{"compound": "Ba1 Ge3 Si1", "space_group": "I4mm, #107", "method": "rev-vdW-DF2", "remark": "doubtful: it includes the strain energy of another functional's geometry", "formation energy per atom [eV atom⁻¹]": -0.19}
{"compound": "LaGa2Al2", "space_group": "Fmmm", "method": "BEEF-vdW", "atomic volume [A^3/atom]": 20.7}
{"compound": "In2AlGaS4", "space_group": "I-42m", "system": "on the lattice of In2AlGaSe4", "method": "DFT-r2SCAN", "remark": "without LO-TO splitting", "highest Γ-point phonon frequency [cm^-1]": 452}
{"compound": "Au3 Br3 Cs3 K1 Rb2", "space_group": "Cm, #8", "method": "DFT-PBEsol", "bulk elastic modulus [GPa]": 12}
{"compound": "Ca2HgO3", "space_group": "R-3m", "method": "r²SCAN+D3(BJ)-ATM", "electron effective mass [m0]": 0.78}
{"compound": "S1 Se3", "space_group": "P1, #1", "method": "DFT (LDA)", "remark": "doubtful: it relaxed to a cell whose proportions differ from the given one's by over 8%", "atomic volume [A^3/atom]": 24.8}
{"compound": "Ti3 V1 W2", "space_group": "P4/mmm, #123", "method": "DFT (LDA)", "remark": "not the ground state; doubtful", "atomic volume [A^3/atom]": 14.8}
{"compound": "Al1 Cu1 Pd1 Rh1", "space_group": "F4̄3m, #216", "method": "SOGGA", "atomic volume [A^3/atom]": 13.0}
{"compound": "Ta2NbIn", "space_group": "P4/mmm", "system": "on the lattice of Zr2NbIn", "method": "HSE12", "electronic density of states near the Fermi level (within about 0.2 eV) [states/eV per atom]": 0.422}
{"compound": "Al1 Ga2 N1 P2", "space_group": "I4̄m2, #119", "system": "[001] axis strained uniaxially by -3%", "method": "DFT-PBEsol", "calculated smallest direct gap [eV]": 0.861}
{"compound": "C3 Mo1 Nb1 Ta4", "space_group": "P3m1, #156", "method": "DFT-r2SCAN", "intrinsic resistivity at 300 K [μΩ·cm]": 17.7}
{"compound": "LuSc2Sn3O6", "space_group": "C2/m", "method": "rVV10", "remark": "doubtful: it includes the strain energy of another functional's geometry", "formation energy per atom [eV atom⁻¹]": -2.62}
{"compound": "N2 O1 Zr2", "space_group": "C2/m, #12", "method": "DFT-r2SCAN", "atomic volume [A^3/atom]": 14.0}
{"compound": "La1 O2 Sc1", "space_group": "R3̄m, #166", "method": "DFT-r2SCAN", "Hill-averaged shear modulus GH [GPa]": 45.05, "Young's modulus (Voigt–Reuss–Hill average) [GPa]": 118.3, "elastic constant C11 [GPa]": 150.1, "elastic constant C12 [GPa]": 64.16, "elastic constant C13 [GPa]": 79.59, "elastic constant C33 [GPa]": 222.3}
{"compound": "Hf3 S2 Zr1", "space_group": "P3̄m1, #164", "method": "r²SCAN+SOC", "remark": "doubtful: it includes the strain energy of another functional's geometry", "formation energy per atom [eV atom⁻¹]": -1.18}
{"compound": "Cu4 Ni1", "space_group": "C2/m, #12", "method": "DFT-HSE06", "electronic density of states near the Fermi level (within about 0.4 eV) [states/eV per atom]": 0.321}